{"formula": "BaSrMnO4", "sg": "#107", "xc": "HSE06", "optical dielectric constant": 5.23, "refraction index": 2.29, "birefringence Δn": 0.123, "normal-incidence reflectance below the band gap": 0.153, "electronic polarisability [Å³ per formula unit]": 13.5}
{"formula": "NiMn4O8", "sg": "C2/m", "xc": "r2SCAN+U and HSE06", "optical dielectric constant": 5.30, "ε_ion": 6.28, "refraction index": 2.30, "birefringence Δn": 0.673, "normal-incidence reflectance below the band gap": 0.156, "electronic polarisability [Å³ per formula unit]": 20.5}